According to DFT (r2SCAN), Ba4CuZn3Si19 (R3c) has an E_f of -0.21 eV atom⁻¹.
At the DFT (r2SCAN) level, MgThN2 (R-3m) shows a volumetric mass density of 7.98 g/cc, an energy above the convex hull of competing phases of 137 meV per atom and a cohesive energy of 5.63 eV atom⁻¹.
At the DFT (r2SCAN) level, RhAuSn2 (C2/m) shows a volumetric mass density of 10.85 g/cc, an energy above the convex hull of competing phases of -31 meV per atom, a cohesive energy of 4.19 eV atom⁻¹ and a D(EF) of 0.37 per eV per atom.
At the hybrid DFT (HSE06) level, Y2Cu2O5 (Pnma) shows a calculated smallest valence-to-conduction band separation at the same k-point of 2.69 eV, a volumetric mass density of 5.14 g/cc and an energy above the convex hull of competing phases of 30 meV per atom.
According to HSE06 with spin-orbit coupling, ZnBe3Te4 (P6_3mc) has a ΔEg (smallest vertical gap minus band gap, HSE06 with SOC) of 0.00 eV and an Eg(HSE06) − Eg(HSE06+SOC) of 0.32 eV.
At the DFT (r2SCAN) level, the (001) surface of Mg2OS (Pmmn) shows a specific surface energy of 0.66 J m-2.
According to DFT (PBEsol), NbGe2 (P6_222) has a rigidity modulus of 117 GPa and a Young's modulus E of 282 GPa.
According to DFT (r2SCAN), ScZr2N2 (R-3m) (remark: the magnetic order is undecided) has a magnetization M of 0.09 Bohr magnetons per atom.